First-principles data

Task: estimate the DFT-HSE06 result for AgMg2GaS4 [I-42m].
Answer: calculated energy band gap 3.26 eV